Computed values

When a Zn atom (bonded to 5 O; 3.22 Å from the defect) at an O vacancy holding one H (charge +1; as H on metal; the missing O was bonded to 2 Ga and 1 Zn; nearest metals Ga at 1.8 Å, Zn at 2.0 Å, Ga at 2.8 Å, Zn at 3.2 Å and In at 3.3 Å) in amorphous-phase InGaZnO4 is calculated with r2SCAN (remark: such values missed their lab check; a learned potential made the glass), the quadrupole coupling C_Q of ⁶⁷Zn is -22.2 MHz and the field-gradient asymmetry η is 0.86.